Within r²SCAN, the Lu-Hf-Ir-Sn compound LuHf2Ir3Sn3 in Imm2 is found to have a formation energy of -0.78 eV atom⁻¹.
zirconium diiodide in P-1 was studied in r2SCAN+D3, where its crystallographic density Dx equals 5.83 g/cm³ and its E_hull (compound itself excluded from the hull) equals 58 meV/atom.
cesium vanadium telluride (CsVTe2) in C2/c was studied in r2SCAN+rVV10 (remark: the magnetic order is undecided), where its highest magnetic moment on any atom equals 1.98 Bohr magnetons, its magnetization equals 0.15 T and its E(lowest non-FM order) − E(FM) equals 1 meV per magnetic atom.
Within r2SCAN+rVV10, silver bismuth sulfide (Ag3BiS3) in P-1 is found to have a crystallographic density Dx of 6.90 g/cm³, an E_hull (compound itself excluded from the hull) of 5 meV/atom and a cohesive energy of the solid of 3.27 eV atom⁻¹.
the Pd-Ti-In compound Pd2TiIn in Fm-3m was studied in GGA-PBE, where its net magnetic moment μ equals 0.00 μB/atom.
copper(II) bromide in C2/m was studied in constrained RPA (on PBEsol's bands without spin), where its constrained-RPA on-site interaction U for the frontier d manifold equals 1.9 eV, its cRPA U/W ratio of the frontier d bands equals 1.94 and its ratio of the intersite electron-transfer energy cost to the hopping-induced orbital broadening equals 1.91.
Within HSE06, potassium thallium fluoride (KTl3F6) in R-3 is found to have a formation energy of -2.08 eV atom⁻¹.
Within r2SCAN+U, titanium technetium oxide (TiTcO4) in Cmmm is found to have a highest magnetic moment on any atom of 1.62 Bohr magnetons, a magnetization of 0.00 T and an E(lowest non-FM order) − E(FM) of -89 meV per magnetic atom.
Within HSE06, MgHgO2 in R-3m is found to have a formation energy of -1.52 eV atom⁻¹.
CBTS in P3121 was studied in DD-r2SCANH with spin-orbit coupling, where its minimum direct energy gap less the fundamental gap with the dielectric-dependent hybrid DD-r²SCANH equals 0.01 eV.
Within r2SCAN+DMFT on the frontier bands at 600 K, CaTi2O4 in Cmcm (bands: r2scan, kelvin: 600) is found to have an instantaneous m_loc along one axis (DMFT, frontier bands) of 0.98 Bohr magnetons.
Within HSE06, strontium silver antimonide (SrAgSb) in P-6m2 is found to have a computed energy band gap of 0.00 eV.